First-principles data

1. SrAl<sub>2</sub>TiO<sub>6</sub> (P4/mmm, no. 123): DFT-r2SCAN hole mass (harmonic mean over directions) 0.674 m_e
2. NaNiRhF<sub>6</sub> (P4<sub>2</sub>nm, no. 102): PBE+U volume 12.6 Å³ per atom
3. HfO<sub>2</sub>, sheet: DFT-PBE electron affinity 2.94 eV
4. ZrTi4N5 (Immm): WC density of states within about 0.2 eV of the Fermi level 0.422 states/eV per atom
5. HfTaNbZrO8 (Cmm2): TPSS volume 12.4 Å³ per atom
6. PdNiIn<sub>3</sub> (P3m1, no. 156), uniaxially strained by +1.5% along [0001], zero transverse strain: DFT-PBEsol mean distance to the nearest neighbour 2.702 Å, shortest distance from In to its first shell of neighbours 2.647 Å, longest distance from In to its first shell of neighbours 3.318 Å
7. Ba<sub>3</sub>Zr<sub>2</sub>SnO<sub>9</sub> (P4/mmm, no. 123), at 4 GPa: HSE06@PBE calculated band gap 4.54 eV
8. GeSiN2O (Cc), +3% biaxial strain in the (001) plane: DFT-PBE hole mass (harmonic mean over directions) 2.514 m_e, mean in-plane stress, positive in tension 7.936 GPa